DFT results

Task: estimate the MS-PBEl result for In3CuY [#107].
Answer: calculated electronic band gap 0.00 eV